DFT results

Sr2Ta2O7 in #227 by r²SCAN -> formation energy -3.27 eV/atom
kesterite Ag2ZnGeS4, temperature: 300 by HSE -> lattice thermal conductivity in its best direction at 300 K by the Boltzmann equation in HSE06 1.14 W/(m K), mean lattice thermal conductivity with one isotope of each element at 300 K by the Boltzmann equation in HSE06 1.11 W/(m K), share of the heat-carrying phonons' scattering that is by four-phonon collisions at 300 K by the Boltzmann equation in HSE06 28.9 %, free path beyond which half of the heat is carried at 300 K by the Boltzmann equation in HSE06 32.5 nm, lattice thermal conductivity along a at 300 K by the Boltzmann equation in HSE06 1.14 W/(m K), lattice thermal conductivity along b at 300 K by the Boltzmann equation in HSE06 1.14 W/(m K)
perovskite RbUO3 by Boltzmann equation in r2SCAN+rVV10 (remark: without scattering by spins) -> ratio of the best direction's lattice thermal conductivity to the worst's at 300 K by the Boltzmann equation in r2SCAN 1.00, lattice thermal conductivity in its worst direction at 300 K by the Boltzmann equation in r2SCAN 9.47 W/(m K), mean lattice thermal conductivity in r2SCAN with dispersion forces at 300 K 9.47 W/(m K)
BaCa2Y6O12 in #174, (10-10) face by r²SCAN -> surface energy 1.03 J/m2
P2S3 in Pnma, (011) surface by r2SCAN+rVV10 (remark: perhaps lowered by a distortion) -> surface energy 0.13 J/m2
MgNiAl3 in #123, (105) face, no spin by r²SCAN -> surface energy 1.11 J/m2
Li3Ba2TaN4 in C2/c by r²SCAN -> formation energy -1.03 eV/atom
SrPtIn2 in #63 by r²SCAN -> calculated band gap 0.00 eV